Q: What does r2SCAN ΔSCF on r2SCAN+rVV10 geometries give for a Cl atom (bonded to Mo; one of 2 alike) of intact adsorbed MoO2Cl2 on AlN(0001), with OH on three in four of the top Al atoms and H2O on the rest (coverage 1.00 per nm²) (remark: not checked against measurements; the slab has an unscreened polarization field; the surface is metastable, as it has a lower form)?
A: The initial-state component of the Cl 2p3/2 binding energy shift with respect to Cl bound to Mo in gaseous MoO2Cl2 is -1.48 eV.